Computed values

amorphous indium zinc oxide with an atomic In:Zn ratio of 1:3, O atom (bonded to 1 In and 3 Zn at 1.93 to 2.13 Å), quenched structure 5, no defects by HSE06 on r2SCAN geometries (remark: such values missed their lab check; a learned potential made the glass) → C_Q(¹⁷O) 1.78 MHz
the reaction CH3CHCH2* → CH3CHCH* + H* on Rh(100) by r2SCAN+rVV10//rev-vdW-DF2 (remark: not checked against measurements) → energy change of the surface reaction, each species adsorbed on its own -0.27 eV
the aqueous oxidation of the Si-H bond of Si-H at a corner of a ten-atom cage cut from silicon and capped with H, as on a (111) face (a cluster model of silicon) by H2O2 with F⁻, 3 further explicit waters, etchant at 1 mol/L, its parts already together, multistep oxidation by PBE0-D3(BJ)/SMD//B3LYP-D4 (remark: this method missed its lab check) → G_rel of the reactant complex (RC) at 25 °C, with the infinitely separated reactants set to zero 21.7 kJ/mol, Gibbs energy change at 25 °C on going from the separated reactants to transition state 1 (Si-O formation accompanied by 2 H transfers) 84.3 kJ/mol, Gibbs free energy of the intermediate (adduct) relative to the separated reactants at 25 °C 69.7 kJ/mol, Gibbs energy at 25 °C of the second activated complex (formation of H–O, scission of Si–H and O–O, transfer of hydrogen) taking the separated reactants as zero 115.2 kJ/mol, Gibbs energy ΔG of the post-reactive complex relative to the reactants at infinite separation (25 °C) -383.3 kJ/mol
TaN(0001) (θ phase), NH-terminated with every next-layer N site filled by NH, reaction N-H* + Hf(NMe2)4 → N-Hf(NMe2)3* + HNMe2 (first ligand exchange), surface cell area 0.89 nm² by r2SCAN+rVV10 (remark: its electronic state is in doubt) → r(Hf-N), bond formed, in the product geometry 2.21 Å
a-InGaZnO (In:Ga:Zn = 1:3:2), O atom (bonded to 2 Ga and 2 Zn; 2.67 Å from the defect) at interstitial H (charge -1; as H on metal; nearest metals In at 1.9 Å, Ga at 1.9 Å, Zn at 2.0 Å, Ga at 3.1 Å and Ga at 3.3 Å) by DFT (r2SCAN) (remark: not checked against measurements; a learned potential made the glass; usually not the lowest form at this charge; without the cell's charged background, about 0.2 eV higher per unit of positive charge; with the core hole its sign may differ) → initial-state contribution to the O 1s binding energy shift from the average over O atoms in the defect-free film 0.29 eV, initial-state contribution to the O 1s binding energy shift, referenced to the same atom with no defect present -0.28 eV
bixbyite indium sesquioxide [Ia-3, No. 206], O_i-Ga_In pair, most stable geometry for each charge state by DD-r2SCAN (remark: the supercell may bias an open shell's anisotropy; not checked against measurements) → lowest (most negative or least positive) strain derivative of the formation energy among defect orientations, (001) biaxial tension, charge state +1, Fermi level at the valence band maximum -36 meV/%, largest (most positive) strain derivative of the formation energy among defect orientations, (001) biaxial tension, charge state +1, Fermi level at the valence band maximum 27 meV/%, dE_f/dε for uniaxial stress ∥ [110] (ε > 0 in tension, q = +1, EF = E_VBM, min. over orientations) -62 meV/%, maximum strain derivative of the defect formation energy over orientations, uniaxial tension along [110], charge state +1, Fermi level at the VBM 37 meV/%
V on Ti's site in amorphous Ti35Al15N50, mean over sites by DFT (r2SCAN) (remark: not checked against measurements; a learned potential made the glass) → substitution energy with bulk V and bulk Ti as reference states 1.06 eV
a-InGaZnO (In:Ga:Zn = 1:3:6), O atom (bonded to 3 Zn; 2.93 Å from the defect) at an O vacancy holding one H (charge +1; as H on metal; the missing O was bonded to 4 Zn; nearest metals Zn at 2.0 Å, Zn at 2.0 Å, Zn at 2.9 Å, Zn at 2.9 Å and Zn at 3.3 Å) by HSE06 on r2SCAN geometries (remark: such values missed their lab check; a learned potential made the glass) → C_Q(¹⁷O) 2.59 MHz
2H-phase WSe2 (P63/mmc) with 6.25% substitution of Br for Se (dopant density 2.0×10²¹ cm⁻³), layered bulk, neutral dopants in a periodic supercell, undoped r2SCAN+rVV10 lattice parameters, without SOC by r2SCAN on r2SCAN+rVV10 geometries (remark: not checked against measurements; the band is ill-defined at some k-points) → Fermi-surface spectral weight of the unfolded band 70 %, proportion of the band's wavefunction weight on Br sites at E = EF 4.1 %, projected weight of the undoped band on the atom to be replaced, at the Fermi surface 2.3 %
hydrogen interstitial in a-Ga2O3 by HISS (remark: a learned potential made the glass; the activation energy is too high, to judge by measurements) → σ(Em) for long-range migration from the deepest site, over samples, q = +1 0.21 eV
reaction AlH(CH3)2* → AlH(CH3)* + CH3* on Al/Ni-terminated NiAl(110) precovered with 3.0 (EtCp) per nm², 1.64 nm² surface supercell by RPBE//rev-vdW-DF2 (remark: the saddle has no imaginary mode on a rigid slab) → activation barrier relative to the adsorbed reactant 0.63 eV
amorphous Ga-Zn oxide (Ga:Zn = 1:1), O atom (bonded to 4 Zn; 3.06 Å from the defect) at interstitial H (charge +1; as a hydroxyl; nearest metals Zn at 2.2 Å, Ga at 2.3 Å, Zn at 2.4 Å, Zn at 2.6 Å and Ga at 2.6 Å) by DFT (r2SCAN) (remark: not checked against measurements; a learned potential made the glass; without the cell's charged background, about 0.2 eV higher per unit of positive charge; with the core hole its sign may differ) → initial-state contribution to the O 1s binding energy shift from the average over O atoms in the defect-free film 0.69 eV, initial-state contribution to the O 1s binding energy shift, referenced to the same atom with no defect present 0.27 eV
clean Si0.5Ge0.5(100) p(2×2) with asymmetric dimers, etch step (*Ge)2(*SiCl)GeCl → the surface without it + GeCl2(g) (GeCl2 leaving, with its neighbour's Cl; once the site has reacted with 1 Cl2), 1.22 nm² supercell by rev-vdW-DF2//r2SCAN+rVV10 (remark: r2SCAN+rVV10 missed its lab check on desorption; for the first to leave a perfect terrace; one random arrangement of the alloy) → energy change on reaction to the separated products 3.99 eV
interstitial O at the coincidence interface of C54 TiSi2(001) with N-terminated wurtzite AlN(000-1), most stable interstitial site, one solute atom per 0.79 nm², matched at 4:9 surface cells, rotated by 0.1°, AlN strained by 2.5% and 1.9%, with a the shortest axis and c the longest by DFT (r2SCAN) (remark: not checked against measurements; an idealized interface, with no sites tried inside the AlN) → solute segregation energy from a bulk interstitial position in TiSi2 (negative for binding) -2.87 eV
Si atom dissolved interstitially in amorphous Ru80P20, optimized from starting points in the largest free-volume pockets, avg. over sites by DFT (r2SCAN) (remark: a learned potential made the glass) → net Bader charge on Si in the relaxed resting position 0.97 e, volume of the Bader basin of Si at its resting site 9.0 Å3, μ(Si) at the equilibrium site 0 μ_B, first-neighbour distance of the Si atom at its local energy minimum 2.33 Å
(111) facet of BaF2, reaction Ba(NMe2)2* → Ba vacancy + Ba(NMe2)2(g) at a top Ba atom (originally bonded to 7 F), surface unit cell of 1.48 nm² by RPBE//r2SCAN+rVV10 (remark: not checked against measurements) → desorption energy of the volatile etch product 2.48 eV
gaseous SiMe(OMe), name: methoxo(methyl)silicon by G0W0@ωB97X-D3(BJ)//ωB97X-D3(BJ) (remark: not checked against measurements) → electron binding energy of occupied level 9, numbered downward from the highest with degenerate levels taken together 22.2 eV, electron binding energy of occupied level 10, numbered downward from the highest with degenerate levels taken together 22.9 eV, electron binding energy of occupied level 11, numbered downward from the highest with degenerate levels taken together 31.2 eV
cobalt substituted for silicon at the (112)[1-10] symmetrical tilt grain boundary in C11b-structured MoSi2, 1 solute atom per 0.82 nm² by DFT (r2SCAN) (remark: not checked against measurements) → ΔW_sep per solute atom (Rice-Wang), solute at the most stable site of either fracture surface, negative for embrittlement 0.27 eV, change in the Griffith work of interfacial separation due to the solute (most stable site on either fracture surface) 0.05 J/m2, ΔE_seg,surf vs substitutional site in bulk MoSi2, most stable site on either fracture surface, negative if bound -0.84 eV
hafnium dioxide [Pca2_1, No. 29], O_i-Ti_Hf pair, spin-1/2 center with charge -1 and roughly C1 symmetry by PBEsol on HSE06 geometries (remark: this charge is never the stable one; the electron may be partly the host's own) → integrated spin density summed over all Hf sites 0.01 electrons, integrated spin density summed over all O sites 1.01 electrons, integrated spin density summed over all Ti sites -0.01 electrons
Al2O3 (amorphous, 7.2 surface F per nm²), surface Al atom (bonded to 2 F and 2 O, and to F of the adsorbate; 1.0 Å below the adsorbate-free surface's top heavy atom) beside reacted F2 (split into 2 × F (on Al)), surface coverage 0.90 nm⁻² by HSE06 ΔSCF on r2SCAN+rVV10 geometries (remark: its lab check passed, but had no case like this; one small patch, and a learned potential made the glass; the surface is metastable, as it has a lower form; other products may be lower) → Al 2p3/2 relative binding energy (substrate line set to zero) 0.37 eV
one Re atom on free-standing monolayer 1H-MoSe2 with a vacancy of one Mo and all its six Se neighbours by HSE06+rVV10 on r2SCAN+rVV10 geometries (remark: not checked against measurements; the empty opening is metastable; a trap on the path costs more to leave; leaving the opening costs more) → permeation barrier across the sheet, referenced to the landing site 0.69 eV
bare bixbyite Y2O3(111) slab, etch step Br2(g) → Br (on 1 O) + Br (on 3 Y) (Br2 breaking its Br-Br bond), 1.94 nm² supercell by r2SCAN+rVV10 → vibrational zero-point correction to the product energy with respect to the infinitely separated reactants 0.02 eV
clean Ti(0001), ordered monolayer of the carboxylic acid C7H6O2 (R-COOH → RCOO* + ½ H2, R = phenyl) by rev-vdW-DF2 (remark: this kind of calculation missed its lab check; r2SCAN+rVV10's magnetism here may be an artefact; at one density or more, a carboxylate has bent over, and binds through its carbon too; at one density or more, without spin, though the layer may be magnetic) → grafting density σ with minimum energy per molecule (σ = 3.37, 3.85 or 4.49) 3.37 molecules/nm²
intermediate of the gas-phase ligand exchange NbH3Cp2 + AlCl3 → NbH3CpCl + AlCpCl2, on the singlet surface, new bonds made with the old ones still present by ωB97X-D3(BJ) → distance between the Al and C atoms that become bonded in the reaction 1.99 Å, Al–C Mayer BO (bond made in the reaction) 1.06
4H-SiC [P63mc], interstitial Ru, 4H polytype, charge +1, spin 1/2, about Cs symmetry, nucleus: Ru with 6 Si at 2.14 to 2.63 Å and 6 C at 2.19 to 2.35 Å, part of the defect and with the most spin by r2SCAN on HSE06 geometries (remark: not checked against measurements) → quadrupolar coupling constant of ruthenium-101 -90.9 MHz
amorphous indium gallium oxide with an atomic In:Ga ratio of 1:5, Ga atom (bonded to 5 O at 1.90 to 2.03 Å) (the higher in coupling of 2 such), quenched structure 3, no defects by DFT (r2SCAN) (remark: such values missed their lab check; a learned potential made the glass) → ⁷¹Ga quadrupolar coupling constant C_Q -14.8 MHz, ηQ 0.79
α-quartz silicon dioxide, Li_i-Ga_Si pair, most stable geometry for each charge state by HSEsol (remark: not checked against measurements) → (+/0) defect level above the top of the valence band 0.31 eV, pressure coefficient of ε(+1/0) − EV 23 meV/GPa, d[EC − ε(+1/0)]/dP 81 meV/GPa
wurtzite ZnO [P63mc], Ag on Zn's site next to In on Zn's site, charge +1, spin 1/2, about C1 symmetry, nucleus: O with 3 Zn at 1.93 to 1.99 Å and 1 Ag at 2.07 Å, 2.07 Å from the atom with the most spin by hybrid DFT (HSE06) → ¹⁷O principal hyperfine coupling constant (smallest in magnitude) 2.11 MHz, ¹⁷O principal hyperfine coupling constant (middle by magnitude) 2.32 MHz, ¹⁷O principal hyperfine coupling constant (largest in magnitude) -71.4 MHz, core correction A1c to the ¹⁷O Fermi-contact hyperfine coupling 20.9 MHz
anatase TiO2 with 1 Nd for Ti and 1 Ta for Ti in 16 formula units, lowest arrangement found, stress-free, space group Pm, the ideal anatase cell's axes a ≤ b by DFT (LDA) (remark: not checked against measurements; functionals disagree on whether it's polar; the cell is polar, so this may be a frozen ferroelectric's response; includes local shifts around the defects) → ionic polarisation using formal charges 6.2 μC/cm2
a layer of atomic O on the Al/Ru-terminated RuAl(110) surface, 10.5 O atoms/nm² by RPBE on rescaled rev-vdW-DF2 geometries (remark: the same calculation in rev-vdW-DF2 missed its lab check on pure metals) → average adsorption energy per O atom relative to H2O(g) − H2(g), negative if exothermic -0.29 eV
precursor complex for the gas-phase TaF5 + SiHCl → Ta(SiHClF)F4 insertion, singlet spin state by ωB97M-V//ωB97X-D3(BJ) (remark: not checked against measurements) → H(298 K) − ΣH(free reactants, 298 K) -86.0 kJ/mol
clean RuO2(110), etch step XeF2(g) → 2 F (each on 1 Ru) + Xe (near the surface, with no covalent bond to it) (XeF2 breaking its Xe-F bond), surface unit cell of 1.18 nm² by r2SCAN+rVV10 (remark: not checked against measurements; no saddle was found; r2SCAN+rVV10's magnetism here may be an artefact) → transition-state energy relative to the initial state of the path 0.00 eV